| formula | symmetry | theory | remark | net magnetic moment μ [μB/atom] |
|---|---|---|---|---|
| orthorhombic FeCo2B | Pnma | r2SCAN | - | 1.4 |
| monoclinic Li4Sr3Ge2N6 | C2/m | r2SCANh | - | 0.0 |
| monoclinic Na2CeO3 | C2/c | r2SCAN | - | 0.0 |
| Ag2MnV2O7 | P-421m | r2SCAN+U | - | 0.0 |
| hexagonal SrSb | P-62m | r2SCAN | - | 0.0 |
| monoclinic K5Bi2Sb2 | C2/m | r2SCAN | - | 0.0 |
| orthorhombic Y5Ge2Te2 | Cmce | r2SCAN+rVV10 | the magnetic order is undecided | 0.1 |
| monoclinic YCCl | C2/m | rev-vdW-DF2 | - | 0.0 |
| tetragonal CuGa3As2Te2 | P-4m2 | HSE06 | - | 0.0 |
| CaBiTaO5 | P21 | r2SCANh | - | 0.0 |
| orthorhombic Ni2Pd | Immm | r2SCAN | - | 0.7 |
| Sc3MgIn4 | I4/mmm | r2SCAN+rVV10 | the magnetic order is undecided | 0.1 |
| tetragonal MoGeSi | P4/nmm | r2SCAN | - | 0.0 |
| orthorhombic Er4GaS2 | Cmcm | r2SCAN | 4f moments left out | 0.0 |
| tetragonal NaSr2NdTi4O12 | P-42m | r2SCAN+rVV10 | 4f moments left out | 0.0 |
| monoclinic HgGa2Se3 | P2_1/m | r2SCAN | - | 0.0 |